First-principles data

crystal	space group	case	theory	remark	result
Pb4 Se5 Sn1	C2/m, #12	(100) facet, film 18.6 angstroms in thickness	hybrid DFT (HSE06)	-	mean NN distance 2.900 Å; separation of the film's two opposite outermost atomic planes 17.38 Å; closest atom–atom distance 2.678 Å
Se1 Te2 Zn3	P6₃mc, #186	-	DFT (PBEsol)	-	volume per atom 26.1 A^3/atom
Al6 Cu1 Pt2	Immm, #71	neutral platinum on the copper site, 36 atoms per supercell	DFT (r2SCAN)	-	mean density of states in a window of roughly ±0.4 eV centred on E_F 0.375 states/eV per atom
Sn3Ge4	C2/m	-	DFT (PBEsol)	-	compression modulus 54 GPa
Co2 Ni1 Pd2	R3m, #160	-	PET-OMat-S (machine-learned potential)	-	E_form 0.06 eV per atom
Al1 Ru1 Zr1	Cmcm, #63	(100) facet, film 6.1 angstroms in thickness	DFT (PBEsol)	-	mean density of states in a window of roughly ±0.2 eV centred on E_F 0.769 states/eV per atom
Sc3As2S	P-3m1	(10-10) surface, 9.8 Å film	hybrid DFT (HSE06)	-	WF 3.95 eV
Au1 Cu2 Ni1 Sn2	C2/m, #12	(100) facet, film 6.5 angstroms in thickness	vdW-DF2	-	WF 4.65 eV
Mg3ZrCu4	R-3m	Mo substituting for Zr, 1 in 4	DFT (PBEsol)	-	ΔE_sub 1.59 eV
KAgC2	P4/mmm	-	DFT (r2SCAN)	-	volume per atom 23.9 A^3/atom
tetragonal GeP	-	(110) facet, film 7.5 angstroms in thickness	DFT (r2SCAN)	-	WF 4.68 eV
Cl4 Cs2 I2 Pd1	I4/mmm, #139	potassium dopant on a cesium site, site fraction 1/8	hybrid DFT (HSE06)	-	calculated largest energy gap near the Fermi level 1.697 eV; calculated ε(lowest unoccupied) − ε(highest occupied) 1.697 eV
In2 Mg1 Po4	I-42m, #121	(101) facet, film 17.1 angstroms in thickness	hybrid DFT (HSE06)	-	mean NN distance 2.862 Å; separation of the film's two opposite outermost atomic planes 16.16 Å; closest atom–atom distance 2.776 Å
B2 Ba2 Cl1 O6 Y1	P2₁/m, #11	neutral barium-site vacancy (15-fold site), 48 atoms per supercell	DD-r2SCANH	-	calculated largest energy gap near the Fermi level 4.582 eV; calculated ε(lowest unoccupied) − ε(highest occupied) 1.046 eV; net spin magnetic moment per cell 0.000 μB; largest local magnetic moment (spin contribution) 0.480 μB
Co1 Nb1 Ru5 Ta1	P4/mmm, #123	neutral ruthenium-site vacancy (next to 4 Nb and 8 Ru), pure-element reservoirs, 32-atom supercell	mBEEF	doubtful: it includes the strain energy of another functional's geometry	energy of formation 2.48 eV
Mo1 S4 Te2 W2	-	neutral tellurium on the sulfur site (site 4 of 4) in a sheet, 27 atoms per supercell	HSEsol	doubtful	E_vac − E_CBM 3.26 eV
Ga1 Rh3	I4/mmm, #139	-	DFT (PBEsol)	-	mean density of states in a window of roughly ±0.2 eV centred on E_F 0.821 states/eV per atom; average electron speed at the Fermi level 2.251 10⁵ m/s
Fe1 La1 Ru1 Si2	I-4m2, #119	-	hybrid DFT (HSE06)	-	mean density of states in a window of roughly ±0.4 eV centred on E_F 0.364 states/eV per atom
CsRbAs3	Fmmm	K substituting for Cs, 1 in 6	optB88-vdW	doubtful: it includes the strain energy of another functional's geometry	ΔE_sub 0.24 eV
ordered Ga₀.₇₅Al₀.₂₅P₀.₃₇₅As₀.₆₂₅	Pm, #6	neutral gallium on the aluminum site (site 1 of 2), pure-element reservoirs, 32-atom supercell	hybrid DFT (HSE06)	doubtful: it includes the strain energy of another functional's geometry	energy of formation 0.35 eV
Ag1 In1 Sn3	C2/m, #12	(001) facet, film 11.6 angstroms in thickness	hybrid DFT (HSE06)	-	WF 4.05 eV
Pt4 Rh4 W1	I4/mmm, #139	(001) facet, film 3.9 angstroms in thickness	DFT-LDA	doubtful	mean density of states in a window of roughly ±0.2 eV centred on E_F 1.064 states/eV per atom
Pd5 Ta1 Zn4	P4/mmm, #123	(110) facet, film 8.0 angstroms in thickness	hybrid DFT (HSE06)	doubtful: it includes the strain energy of another functional's geometry	specific surface energy 1.63 J m⁻²
Co1 Ni3 Pt3	Imm2, #44	-	DFT (r2SCAN)	-	mean density of states in a window of roughly ±0.4 eV centred on E_F 0.979 states/eV per atom; spin polarization near the Fermi level -63.28 %; largest local magnetic moment (spin contribution) 2.167 μB
Fe6 Ge4 Mg1	-	(0001) thin film, thickness t ≈ 13 Å (ordered-cell indices), Pb substitution at the outermost Ge sites	DFT (PBEsol)	-	mean NN distance 2.496 Å; distance between the outermost atomic planes 12.94 Å; separation between a replacement atom and the closest atom in the rest of the thin film 2.839 Å
In5Ga3N8	Pm	P substituting for N (site 7 of 8), 1 in 16	DD-RSH-CAM	-	calculated largest energy gap near the Fermi level 0.458 eV; calculated ε(lowest unoccupied) − ε(highest occupied) 0.458 eV
Pt1 Sr1 Zn1	Pnma, #62	gallium dopant on a platinum site, site fraction 1/8	r2SCAN+SOC	doubtful: it includes the strain energy of another functional's geometry	ΔE_sub 1.43 eV
La1 N1 Ru2 Si2	I4/mmm, #139	-	hybrid DFT (HSE06)	-	C33 278.4 GPa; C44 66.57 GPa; Voigt-Reuss-Hill Poisson ratio ν_VRH 0.334
Cu5 S7 Si2	C2, #5	neutral native sulfur interstitial, pure-element reservoirs, 28-atom supercell	hybrid DFT (HSE06)	doubtful: it includes the strain energy of another functional's geometry	energy of formation 2.35 eV
F6 Mg1 Ti1	R-3, #148	zirconium dopant on a titanium site, site fraction 1/4	DFT (r2SCAN)	doubtful: the cells may differ in a second way, such as a distortion that only some of them made, so their differences needn't come from the stated change	volume change per atom -0.343 %
Hf3 In3 Zr1	P6₃/m, #176	(0001) facet, film 7.5 angstroms in thickness	DFT (PBEsol)	-	specific surface energy 1.42 J m⁻²
Sr2CoOsO6	I4/m	(100) surface, 8.2 Å film	r2SCAN+rVV10	-	mean density of states in a window of roughly ±0.2 eV centred on E_F 0.241 states/eV per atom; spin polarization near the Fermi level 60.81 %; largest local magnetic moment (spin contribution) 2.752 μB